At the DFT-PBEsol level, gallium(III) telluride (I41md) (+0.75% biaxial strain in the (001) plane) shows a calculated Eg of 0.91 eV. Measurements on unstrained Ga2Te3 (F-43m) find a band gap of 1.3 eV. According to optB88-vdW, W2IrNi (Pmm2) has a cell volume per atom of 14.4 Å^3/atom.